Calculated properties

[HSE06 (relaxed in HSE06)] oxygen vacancy (V_O) in a-InGaZnO4, EF = E_CBM, μ = ½E(O2) (remark: a learned potential made the glass; not checked against measurements): standard deviation over samples of the formation energy at the most stable site (charge +2) = 0.19 eV, standard deviation over samples of the formation energy at the most stable site (charge 0) = 0.22 eV